DFT results

rev-vdW-DF2 run on the reaction Ru(Me-amd)2(CO)2* + O* → Ru(CH3NC(CH3)NCH2)(Me-amd)(CO)2* + OH* on Ru(10-15), Me-amd: N,N'-dimethylacetamidinate finished: TS C···H distance (bond cleavage) = 1.52 Å, d_TS(H-O), forming bond = 1.13 Å, absolute value of the transition-state imaginary frequency, frozen slab = 1099 cm⁻¹, net QTAIM charge on the adsorbate in the transition state = -1.71 e, change in forward activation energy on including zero-point energy = -0.14 eV
rev-vdW-DF2 run on elementary step cyclo[C(CH₂CH₃)CH₂CH₂CH₂CH₂]* → cyclo[C(CH₂CH₃)CH₂CH₂CH₂CH]* + H* on the Mo(110) surface finished: TS C···H distance (bond cleavage) = 1.53 Å, absolute value of the transition-state imaginary frequency, frozen slab = 782 cm⁻¹, net QTAIM charge on the adsorbate in the transition state = -0.57 e, change in forward activation energy on including zero-point energy = -0.12 eV